formula, symmetry, system, method, remark, result
Tl4GeO4, I-4, -, DFT (r2SCAN), -, maximum eigenvalue of the hole effective-mass tensor 1.76 m_0; VB1–VB2 splitting at the VBM 0.70 eV; closest approach in energy of the next band to the lowest conduction band in the vicinity of the CBM 0.57 eV; minimum splitting between the top two valence bands near the VBM 0.44 eV; splitting between the spin-up and spin-down conduction band minima 0.00 eV; splitting between the spin-up and spin-down valence band maxima 0.00 eV
Li2CaF4, I4/mmm, -, DFT (r2SCAN), -, net spin moment 0.00 μB/atom
AuIrTh, P4/nmm, -, DFT (r2SCAN), -, calculated density 16.09 g cm⁻³; atomisation energy per atom 6.36 eV atom⁻¹; N(EF) 0.387 per eV per atom
Ni2GaAl, Fm-3m, -, "phonons alone in PBEsol, at 300 K", -, electron MFP at 300 K 13.0 nm
RbLi2AcF6, P4/mmm, -, DFT-PBEsol, -, high-frequency dielectric constant 2.60; lowest zone-centre optical mode frequency 40 cm⁻¹; maximum zone-center phonon frequency with LO-TO splitting 538 cm⁻¹; mean polar phonon frequency 43 cm⁻¹
Na2SrTa2O7, I4/mmm, -, hybrid DFT (HSE06), -, calculated lowest direct bandgap 4.29 eV
InSiHS, P21/m, -, DD-RSH-CAM with spin-orbit coupling, -, calculated lowest direct band-to-band transition energy minus band gap in DD-RSH-CAM 0.00 eV
Bi4Li2Na3, I4/mmm, -, r²SCAN+rVV10, -, ΔEf -0.42 eV atom⁻¹
Cu2TlLi2Te3, P-4m2, -, DFT (r2SCAN), -, net spin moment 0.00 μB/atom
WO2I2, Imm2, -, hybrid DFT (HSE06), -, calculated lowest direct bandgap 0.71 eV
Sr2SiP4, I-42d, -, hybrid DFT (HSE06), -, calculated lowest direct bandgap 1.57 eV
HfNaRbO3, Cmcm, -, DFT (r2SCAN), -, high-frequency dielectric constant 2.93; lowest zone-centre optical mode frequency 39 cm⁻¹; maximum zone-center phonon frequency with LO-TO splitting 760 cm⁻¹
Nb3ZrC4, P-3m1, -, DFT (r2SCAN), -, calculated density 7.46 g cm⁻³; formation energy ΔEcp relative to the most competing phases 51 meV per atom; atomisation energy per atom 7.63 eV atom⁻¹; N(EF) 0.46 per eV per atom
TiBeO3, Pmc21, -, DFT (r2SCAN), -, ε∞ (r2SCAN) 3.75
YNi2Ge2, I4/mmm, -, r²SCAN+rVV10, -, calculated density 7.42 g cm⁻³; formation energy ΔEcp relative to the most competing phases -45 meV per atom; atomisation energy per atom 5.19 eV atom⁻¹; N(EF) 0.60 per eV per atom
InAsO4, Cmcm, -, DFT-PBE, -, calculated density 5.10 g cm⁻³; formation energy ΔEcp relative to the most competing phases -69 meV per atom; atomisation energy per atom 4.33 eV atom⁻¹
Sn4Ni8ScTm3, Pm-3m, -, DFT (r2SCAN), -, atomic volume 15.8 A^3/atom
tetragonal BiOCl, P4/nmm, -, r²SCAN+D4, -, net spin moment 0.00 μB/atom
ThO(CO3), Pmm2, -, hybrid DFT (HSE06), -, calculated lowest direct bandgap 5.73 eV
NbS3-I, P-1, -, "r²SCAN+rVV10, averaged at 300 K", -, direction-averaged hole mass 2.08 m_0
Be2MgCl6, C2/m, -, r²SCAN+rVV10, without LO-TO splitting, ω_max(Γ) 629 cm⁻¹
TlPaO4, P4/nbm, -, DFT (r2SCAN), -, high-frequency dielectric constant 6.15; lowest optical phonon frequency 50 cm⁻¹; maximum zone-center phonon frequency with LO-TO splitting 623 cm⁻¹
AlSr2SbO6, Fm-3m, -, hybrid DFT (HSE06), -, net spin moment 0.00 μB/atom
Pb4OSe3, Pmmn, -, r²SCAN+rVV10, -, ΔEf -0.77 eV atom⁻¹
Cs2CdSnF6, Fm-3m, -, hybrid DFT (HSE06), -, calculated lowest direct bandgap 4.67 eV
BaCaAu2, Pmmn, -, "PET-OMAD, harmonic, on a structure that the potential relaxed and DFT didn't", -, "lowest Γ-point optical phonon frequency from a machine-learned potential (negative if imaginary) 25 cm⁻¹; maximum phonon frequency at Γ from a machine-learned interatomic potential (no NAC) 174 cm⁻¹; lowest vibrational wavenumber among modes that double the unit cell (machine-learned force field, negative when imaginary) 15 cm⁻¹; MLIP minimum phonon frequency ω_min (negative if imaginary, otherwise 0) 0 cm⁻¹; upper limit of the phonon spectrum predicted by an ML potential 175 cm⁻¹; MLIP-predicted mean phonon wavenumber 83 cm⁻¹"
Mg26Ba3P6, P4/mmm, -, DFT (r2SCAN), -, net spin moment 0.00 μB/atom
CeLi2N2, P-3m1, -, r²SCAN with independent particles and r²SCAN's gap, -, independent-particle electronic dielectric constant 8.13; polarization anisotropy of the absorption onset 0.15 eV
BiOHS, P21, -, r²SCAN+D4, -, atomic volume 15.8 A^3/atom
Mg4PdPt3, P4/mmm, -, DFT (r2SCAN), -, ΔEf -0.87 eV atom⁻¹
RbPS3, R3m, -, r²SCAN+rVV10, -, net spin moment 0.00 μB/atom
Al2InLa3H18, P-3, "temperature: 300, bands: hse06, carriers: holes, doping: 19", strained cells' stresses (r²SCAN), -, longitudinal elastic constant supplied to AMSET 116 GPa